Computed values

formula, space group, case, functional, remark, calculated bandgap [eV], measured
Ta₃W₄, #139, "(001) slab, 11.3 Å thick layer", HSE12, -, 0.00, -
GdTe₂, #129, "(100) slab, 6.6 Å thick layer", HSE06, -, 0.00, -
Ba₂MgAl₂As₄, #12, "(010) slab, 8.1 Å thick layer", HSE12, -, 0.89, -
Mn₃Ga, #194, -, HSE12s, not the ground state, 0.00, "Mn3Ga (tetragonal DO22, I4/mmm): band gap = 0 eV (a metal, no gap)"